Computed values

Task: estimate the HSE06 at r2SCAN's lattice result for an aluminum-site vacancy paired with hydrogen in an interstitial position in wurtzite AlN (q = -1, point group C1, approximately Cs).
Answer: H-N bond distance at the defect site 1.030 Å and H···A distance (A = nearest acceptor faced by the defect H, here N) 2.484 Å